DFT results

Q: What does HSE06+D3(BJ) give for C₂Cl₄N₃P (space group Cmcm) (at a pressure of 8 GPa)?
A: The computed direct gap E_g,dir is 4.383 eV.

Q: What does PBEsol give for Pd2Ga (space group C2/m)?
A: The B_0 is 174 GPa.

Q: What does r²SCAN give for HfTiV₂Ge₂ (space group I4mm)?
A: The computed energy gap is 0.00 eV.

Q: What does PBEsol+D3 give for Rb₄Al₅In (space group Imm2) (+1% equibiaxial strain in (001))?
A: The density of states N(E) averaged over approximately E_F ± 0.2 eV is 0.093 states/eV per atom.